DFT results

r2SCAN gives Mg2HgZnS4 in P3m1 an electron band mass of 0.22 m₀.

r2SCAN gives the (100) surface of Nb3Ni5Sb5 in C2 (9.2 Å film) a surface energy γ of 1.72 J m-2.

PET-OMat-S (machine-learned potential) predicts that Ni5Fe3Ir6 in Amm2, no. 38 has a ΔHf of -0.01 eV per atom.

MACE-MPA-0 (machine-learned potential) gives Ni5Co2Mn in Fmm2, no. 42 an average volume per atom of 11.2 Å3/atom.

r2SCAN gives the (100) face of Nb2TaC3 in P4/nmm, no. 129 (film 6.3 angstroms in thickness) a mean nearest-neighbour (NN) spacing of 2.120 Å, a film thickness (nucleus to nucleus) of 4.727 Å and a shortest interatomic distance of 2.076 Å.

MN12-SX predicts that a neutral Te vacancy (site 2 of 3) in Zn8SSeTe6 in Pmm2 (32-atom cell) has a computed largest energy gap near the Fermi level of 2.285 eV and a computed E_LUMO − E_HOMO of 2.285 eV.

HSE06 gives the (110) face of V2Ti2ZrN5 in I4/mmm, no. 139 (film 4.2 angstroms in thickness) (remark: doubtful: it includes the strain energy of another functional's geometry) a surface energy γ of 1.17 J m-2.

BEEF-vdW gives a gallium dopant on a mercury site (site 3 of 3) in Zn2Hg3Cd2Te7 in P1, no. 1 (1 in every 6 substituted) (remark: doubtful: it includes the strain energy of another functional's geometry) a substitution energy E_sub of -0.18 eV.

r2SCAN predicts that the (001) face of Ni2Co5 in C2/m, no. 12 (film 10.8 angstroms in thickness) has a work function φ of 4.23 eV.

PBEsol predicts that Cd3Mg3SeSTe4 in Cm, no. 8 has an average volume per atom of 30.6 Å3/atom.

HSE06 gives SnGa2In in P4/nmm, no. 129 (remark: doubtful: it includes the strain energy of another functional's geometry) a ΔHf of 0.11 eV per atom.

PBEsol predicts that GaCa2Sr in P4/mmm, no. 123 (remark: without LO-TO splitting) has a maximum zone-center phonon frequency (no LO-TO splitting) of 162 cm⁻¹.

SG4 predicts that Cu substituting for Ag in Ti2Ag in I4/mmm (1 in 9) has a D(E) averaged from about 0.4 eV below to about 0.4 eV above EF of 0.816 states/eV per atom.

optPBE-vdW predicts that Pt8Sn in I4/mmm has a ΔHf of -0.14 eV per atom.

PBEsol predicts that the (10-10) face of Ga3RhY2 in P63/mmc, no. 194 (film 14.2 angstroms in thickness) has a D(E) averaged from about 0.2 eV below to about 0.2 eV above EF of 0.498 states/eV per atom.

optB88-vdW gives a two-dimensional (2D) nanosheet of Pt2SnS2Se4 in C2/m, no. 12 (1 layer thick) an ionisation energy of 6.10 eV.

r2SCAN+D3(BJ) predicts that the (11-20) face of Y2CF2 in P-3m1, no. 164 (film 9.1 angstroms in thickness) has an ionisation energy of 3.00 eV.

r2SCAN predicts that a neutral lithium interstitial defect in Ti2HfMgO7 in C2, no. 5 (33-site supercell) has a net μ_spin per cell of 1 μB and a largest atomic spin magnetic moment of 0.320 μB.

HSE06 predicts that the neutral iodine self-interstitial in InBi2Se4I in C2/m, no. 12 (24-site supercell) has a computed largest energy gap near the Fermi level of 1.281 eV and a computed E_LUMO − E_HOMO of 0.000 eV.

r2SCAN gives the (001) face of Au3Pd2La2 in C2/m, no. 12 (film 13.4 angstroms in thickness) a surface energy γ of 1.15 J m-2.

MACE-MPA-0 (machine-learned potential) predicts that ordered Hg0.5Zn0.5Se in I-42d, no. 122 (remark: without LO-TO splitting) has a maximum zone-center phonon frequency (no LO-TO splitting) of 195 cm⁻¹.

SevenNet-0 (machine-learned potential) predicts that RhCo2Ni in P3m1 has an elastic stiffness c44 of 41.63 GPa, a Hill-averaged Poisson ratio of 0.378, an aggregate compressional wave velocity VP of 5.527 km s⁻¹, a transverse elastic wave velocity in the polycrystal of 2.445 km s⁻¹ and a θD from elastic constants of 359.5 K.

PBEsol predicts that a bromine dopant on a selenium site (next to 4 Hg) in Zn5Hg3S5Se3 in P3m1, no. 156 (1 in every 9 substituted) has a substitution energy E_sub of 0.12 eV.

HISS predicts that WMoRu5Ir in Amm2 has an average volume per atom of 13.7 Å3/atom.

r2SCAN predicts that a neutral O interstitial in Ti2In2N in R-3m (35-atom cell, from the pure elements) has a ΔEf of -2.79 eV.

r2SCAN predicts that a (100) film of Ni2InSn2 (about 9 Å thick ({100} on the underlying tetragonal axes), with Bi for the outermost Sn) has a computed band-gap energy of 0.00 eV.

r2SCAN gives Sn substituting for In in InAlBP3 in Pmn21 (1 in 4) (remark: doubtful) a substitution energy E_sub of 1.24 eV.

r2SCAN predicts that a zirconium dopant on a nickel site (14-fold site) in Ni2Ge (dinickel germanide) in P63/mmc, no. 194 (1 in every 24 substituted) has a substitution energy E_sub of -0.36 eV.

r2SCAN predicts that a neutral gallium vacancy in GaZnMg in C2/m, no. 12 (24-atom supercell, referenced to the pure elements) (remark: doubtful: a label or description may not fit the structure that was computed) has a ΔEf of 0.51 eV.

PBEsol gives Mg substituting for Ta in Ba2LaTaO6 in R-3 (1 in 4) a computed largest energy gap near the Fermi level of 3.441 eV and a computed E_LUMO − E_HOMO of 0.000 eV.

r2SCAN predicts that the (001) surface of LiVSi2O6 in C2/c (4.9 Å film) has an ionisation energy of 5.58 eV.

HSE06 predicts that the (10-10) face of InCu4Mn in P63mc, no. 186 (film 12.7 angstroms in thickness) (remark: doubtful: the result may have an error that comes from the set-up or the analysis) has a largest atomic spin magnetic moment of 4.475 μB.